DFT results

oxygen vacancy near the a-La2O3/a-HfO2 interface, 3.5 Å into the amorphous La2O3 from interface 1, at a site bonded to 4 La
functional: TASK
remark: one site in one model; shallow levels aren't counted; the defect moves or rebonds away from this site; includes a wider rearrangement of the stack; a charge that is stable in HSE06 wasn't tried in r2SCAN; a lower structure may be missing
energetically favored charge state with the Fermi level at the top of the valence band of amorphous La2O3: 2 e
stable charge q with the Fermi energy at the amorphous La2O3 conduction-band edge: -2 e

oxygen vacancy near the a-La2O3/a-SiO2 interface, 4.9 Å into the amorphous La2O3 from interface 1, at a site bonded to 4 La
functional: r²SCAN
remark: one site in one model; shallow levels aren't counted; includes a wider rearrangement of the stack; the carrier is trapped on other atoms nearby; a lower structure may be missing
energetically favored charge state with the Fermi level at the top of the valence band of amorphous La2O3: 2 e
stable charge q with the Fermi energy at the amorphous La2O3 conduction-band edge: -1 e